Calculated properties

Formula & Space group & Theory & Result \\
\hline
Ga₂Cr₅Ti & P-4m2 & r2SCAN meta-GGA & B_0 96 GPa \\
GaScNa₂I₆ & R3 & r²SCAN+rVV10 & volume per atom 36.6 Å³/atom \\
DyNd₂Na₃Te₆ & C2/m & r²SCAN+rVV10 & volume per atom 32.2 Å³/atom \\
GaCu₃Sr₂Ge₄ & P-4m2 & r2SCAN meta-GGA & plasma frequency 4.48 eV; root mean square (RMS) electron velocity on the Fermi surface 6.68 ×10⁵ m/s; figure of merit ρ_0λ 17.6 ×10⁻¹⁶ Ω m²; minimum plasma frequency 2.64 eV; maximum Drude plasma frequency 5.16 eV; ρ × λ (best axis) 13.7 ×10⁻¹⁶ Ω m² \\